{"formula": "Ba1 Mg1 S2", "sg": "Pmmn", "xc": "r²SCAN+rVV10 shifted to the HSE06 gap", "E_onset (direct absorption, α = 1/μm) [eV]": 3.61, "computed excess of the optical onset over the energy gap [eV]": 0.39, "E_onset (direct absorption, α = 10/μm) [eV]": 4.38, "direct absorption coefficient at 589 nm [per μm]": 0.00, "η_max of an ideal 0.5 μm thick solar cell (direct transitions only) [%]": 0.8}
{"formula": "C19H17ClO2", "sg": "P-1", "xc": "r²SCAN+rVV10 shifted to the HSE06 gap", "E_onset (direct absorption, α = 1/μm) [eV]": 3.97, "computed excess of the optical onset over the energy gap [eV]": 0.06, "E_onset (direct absorption, α = 10/μm) [eV]": 4.01, "direct absorption coefficient at 589 nm [per μm]": 0.00, "η_max of an ideal 0.5 μm thick solar cell (direct transitions only) [%]": 0.0}
{"formula": "C12H14O5S", "sg": "P-1", "xc": "r²SCAN+rVV10 shifted to the HSE06 gap", "E_onset (direct absorption, α = 1/μm) [eV]": 6.15, "computed excess of the optical onset over the energy gap [eV]": 0.17, "E_onset (direct absorption, α = 10/μm) [eV]": 6.41, "direct absorption coefficient at 589 nm [per μm]": 0.00, "η_max of an ideal 0.5 μm thick solar cell (direct transitions only) [%]": 0.0}
{"formula": "C16H12N2O2", "sg": "P-1", "xc": "r²SCAN+rVV10 shifted to the HSE06 gap", "E_onset (direct absorption, α = 1/μm) [eV]": 3.67, "computed excess of the optical onset over the energy gap [eV]": 0.07, "E_onset (direct absorption, α = 10/μm) [eV]": 3.70, "direct absorption coefficient at 589 nm [per μm]": 0.00, "η_max of an ideal 0.5 μm thick solar cell (direct transitions only) [%]": 0.6}
{"formula": "C14H12N2O5", "sg": "P-1", "xc": "r²SCAN+rVV10 shifted to the HSE06 gap", "E_onset (direct absorption, α = 1/μm) [eV]": 3.13, "computed excess of the optical onset over the energy gap [eV]": 0.02, "E_onset (direct absorption, α = 10/μm) [eV]": 3.16, "direct absorption coefficient at 589 nm [per μm]": 0.00, "η_max of an ideal 0.5 μm thick solar cell (direct transitions only) [%]": 3.2}
{"formula": "Br8 In1 Pu1 Tl2", "sg": "P2/m", "xc": "r²SCAN+rVV10 shifted to the HSE06 gap", "E_onset (direct absorption, α = 1/μm) [eV]": 3.76, "computed excess of the optical onset over the energy gap [eV]": 1.16, "E_onset (direct absorption, α = 10/μm) [eV]": 4.51, "direct absorption coefficient at 589 nm [per μm]": 0.00, "η_max of an ideal 0.5 μm thick solar cell (direct transitions only) [%]": 1.0}
{"formula": "Ni(UO2)2(AsO4)2·12H2O", "sg": "P-1", "xc": "r²SCAN+U+rVV10 shifted to the HSE06 gap", "E_onset (direct absorption, α = 1/μm) [eV]": 5.14, "computed excess of the optical onset over the energy gap [eV]": 0.92, "E_onset (direct absorption, α = 10/μm) [eV]": 5.67, "direct absorption coefficient at 589 nm [per μm]": 0.00, "η_max of an ideal 0.5 μm thick solar cell (direct transitions only) [%]": 0.0}
{"formula": "F2 Fr1 H1", "sg": "I4/mcm", "xc": "r²SCAN shifted to the HSE06 gap", "E_onset (direct absorption, α = 1/μm) [eV]": 8.29, "computed excess of the optical onset over the energy gap [eV]": 0.47, "E_onset (direct absorption, α = 10/μm) [eV]": 9.28, "direct absorption coefficient at 589 nm [per μm]": 0.00, "η_max of an ideal 0.5 μm thick solar cell (direct transitions only) [%]": 0.0}
{"formula": "Cl8 K3 Na3 Pb1", "sg": "R-3m", "xc": "r²SCAN shifted to the HSE06 gap + spin-orbit coupling", "E_onset (direct absorption, α = 1/μm) [eV]": 4.63, "computed excess of the optical onset over the energy gap [eV]": 0.23, "E_onset (direct absorption, α = 10/μm) [eV]": 4.63, "direct absorption coefficient at 589 nm [per μm]": 0.00, "η_max of an ideal 0.5 μm thick solar cell (direct transitions only) [%]": 0.0}
{"formula": "C2H14N2O6P2", "sg": "P21/c", "xc": "r²SCAN+rVV10 shifted to the HSE06 gap", "E_onset (direct absorption, α = 1/μm) [eV]": 8.25, "computed excess of the optical onset over the energy gap [eV]": 0.34, "E_onset (direct absorption, α = 10/μm) [eV]": 8.59, "direct absorption coefficient at 589 nm [per μm]": 0.00, "η_max of an ideal 0.5 μm thick solar cell (direct transitions only) [%]": 0.0}
{"formula": "Rb2PuSi3O9", "sg": "P63/m", "xc": "r²SCAN shifted to the HSE06 gap", "E_onset (direct absorption, α = 1/μm) [eV]": 3.64, "computed excess of the optical onset over the energy gap [eV]": 0.12, "E_onset (direct absorption, α = 10/μm) [eV]": 5.72, "direct absorption coefficient at 589 nm [per μm]": 0.00, "η_max of an ideal 0.5 μm thick solar cell (direct transitions only) [%]": 0.4}
{"formula": "C10H19NO6", "sg": "P1", "xc": "r²SCAN+rVV10 shifted to the HSE06 gap", "E_onset (direct absorption, α = 1/μm) [eV]": 6.80, "computed excess of the optical onset over the energy gap [eV]": 0.09, "E_onset (direct absorption, α = 10/μm) [eV]": 7.07, "direct absorption coefficient at 589 nm [per μm]": 0.00, "η_max of an ideal 0.5 μm thick solar cell (direct transitions only) [%]": 0.0}
{"formula": "CsHoS2", "sg": "R-3m", "xc": "r²SCAN+rVV10 shifted to the HSE06 gap", "remark": "4f levels left out", "E_onset (direct absorption, α = 1/μm) [eV]": 3.65, "computed excess of the optical onset over the energy gap [eV]": 0.66, "E_onset (direct absorption, α = 10/μm) [eV]": 3.81, "direct absorption coefficient at 589 nm [per μm]": 0.00, "η_max of an ideal 0.5 μm thick solar cell (direct transitions only) [%]": 0.5}
{"formula": "Ga1 O3 Y1", "sg": "R-3c", "xc": "r²SCAN shifted to the HSE06 gap", "E_onset (direct absorption, α = 1/μm) [eV]": 5.95, "computed excess of the optical onset over the energy gap [eV]": 0.03, "E_onset (direct absorption, α = 10/μm) [eV]": 6.76, "direct absorption coefficient at 589 nm [per μm]": 0.00, "η_max of an ideal 0.5 μm thick solar cell (direct transitions only) [%]": 0.0}
{"formula": "F5 H1 Na6", "sg": "C2/m", "xc": "r²SCAN shifted to the HSE06 gap", "E_onset (direct absorption, α = 1/μm) [eV]": 6.96, "computed excess of the optical onset over the energy gap [eV]": 0.15, "E_onset (direct absorption, α = 10/μm) [eV]": 7.12, "direct absorption coefficient at 589 nm [per μm]": 0.00, "η_max of an ideal 0.5 μm thick solar cell (direct transitions only) [%]": 0.0}
{"formula": "C8H20Cl2N2O3Pt", "sg": "P-1", "xc": "r²SCAN+rVV10 shifted to the HSE06 gap", "E_onset (direct absorption, α = 1/μm) [eV]": 4.23, "computed excess of the optical onset over the energy gap [eV]": 0.12, "E_onset (direct absorption, α = 10/μm) [eV]": 4.68, "direct absorption coefficient at 589 nm [per μm]": 0.00, "η_max of an ideal 0.5 μm thick solar cell (direct transitions only) [%]": 0.0}
{"formula": "F8 Ra2 Tc1", "sg": "C2/m", "xc": "r²SCAN shifted to the HSE06 gap", "E_onset (direct absorption, α = 1/μm) [eV]": 6.06, "computed excess of the optical onset over the energy gap [eV]": 1.74, "E_onset (direct absorption, α = 10/μm) [eV]": 7.37, "direct absorption coefficient at 589 nm [per μm]": 0.00, "η_max of an ideal 0.5 μm thick solar cell (direct transitions only) [%]": 0.0}
{"formula": "RbBa2PuO6", "sg": "P21/c", "xc": "r²SCAN shifted to the HSE06 gap", "E_onset (direct absorption, α = 1/μm) [eV]": 3.46, "computed excess of the optical onset over the energy gap [eV]": 0.05, "E_onset (direct absorption, α = 10/μm) [eV]": 3.57, "direct absorption coefficient at 589 nm [per μm]": 0.00, "η_max of an ideal 0.5 μm thick solar cell (direct transitions only) [%]": 1.4}
{"formula": "A-type europium sesquioxide", "sg": "P-3m1", "xc": "r²SCAN shifted to the HSE06 gap", "E_onset (direct absorption, α = 1/μm) [eV]": 3.03, "computed excess of the optical onset over the energy gap [eV]": 0.00, "E_onset (direct absorption, α = 10/μm) [eV]": 3.45, "direct absorption coefficient at 589 nm [per μm]": 0.00, "η_max of an ideal 0.5 μm thick solar cell (direct transitions only) [%]": 4.2}
{"formula": "C10H15CaNO9P2", "sg": "P-1", "xc": "r²SCAN+rVV10 shifted to the HSE06 gap", "E_onset (direct absorption, α = 1/μm) [eV]": 4.80, "computed excess of the optical onset over the energy gap [eV]": 0.19, "E_onset (direct absorption, α = 10/μm) [eV]": 5.04, "direct absorption coefficient at 589 nm [per μm]": 0.00, "η_max of an ideal 0.5 μm thick solar cell (direct transitions only) [%]": 0.0}
{"formula": "Mn5 O12 Sn1", "sg": "C2/m", "xc": "r²SCAN+U+rVV10 shifted to the HSE06 gap", "E_onset (direct absorption, α = 1/μm) [eV]": 3.27, "computed excess of the optical onset over the energy gap [eV]": 0.24, "E_onset (direct absorption, α = 10/μm) [eV]": 3.51, "direct absorption coefficient at 589 nm [per μm]": 0.00, "η_max of an ideal 0.5 μm thick solar cell (direct transitions only) [%]": 2.3}
{"formula": "tricalcium magnesium disilicate (Ca3MgSi2O8)", "sg": "C2/c", "xc": "r²SCAN shifted to the HSE06 gap", "E_onset (direct absorption, α = 1/μm) [eV]": 7.12, "computed excess of the optical onset over the energy gap [eV]": 0.35, "E_onset (direct absorption, α = 10/μm) [eV]": 7.82, "direct absorption coefficient at 589 nm [per μm]": 0.00, "η_max of an ideal 0.5 μm thick solar cell (direct transitions only) [%]": 0.0}
{"formula": "Al1 Ga2 In1 O6", "sg": "C2/c", "xc": "r²SCAN shifted to the HSE06 gap", "E_onset (direct absorption, α = 1/μm) [eV]": 3.99, "computed excess of the optical onset over the energy gap [eV]": 0.15, "E_onset (direct absorption, α = 10/μm) [eV]": 5.35, "direct absorption coefficient at 589 nm [per μm]": 0.00, "η_max of an ideal 0.5 μm thick solar cell (direct transitions only) [%]": 0.1}
{"formula": "C4H8N6", "sg": "P21/c", "xc": "r²SCAN+rVV10 shifted to the HSE06 gap", "E_onset (direct absorption, α = 1/μm) [eV]": 4.36, "computed excess of the optical onset over the energy gap [eV]": 0.07, "E_onset (direct absorption, α = 10/μm) [eV]": 4.40, "direct absorption coefficient at 589 nm [per μm]": 0.00, "η_max of an ideal 0.5 μm thick solar cell (direct transitions only) [%]": 0.0}